DFT results

- IrMg3Ta4 in Pmmm, no. 47: DFT (PBEsol) (remark: doubtful: it relaxed to a cell whose proportions differ from the given one's by over 8%) average volume per atom 17.2 Å³ per atom